Simulation summary

rev-vdW-DF2 run on cleavage of hydrogen from surface-bound CH3CHCH2, with CH3CHCH and H both staying adsorbed, on Ni2Al3(10-11) terminated by aluminum (remark: not checked against measurements) finished: reaction energy with each species adsorbed separately = 0.39 eV